{"formula": "clean Mo(100) surface after addition of 2.5 Cl/nm²", "case": "recoil ejection of MoCl from the surface, recoil of 8.093 eV along the outward normal given to the entire MoCl group with the ligands it shares with neighbours, 9 Mo–Mo and 1 Cl–Mo surface bonds, Mo 2.12 Å beneath the top atom, cell area 0.79 nm², 0 K, one trajectory", "xc": "r²SCAN molecular dynamics", "magnetic moment within the MoCl's atomic spheres (at 177.6 fs) [μB]": 3.94, "magnetic moment within the MoCl's atomic spheres (at 226.72 fs) [μB]": 4.04}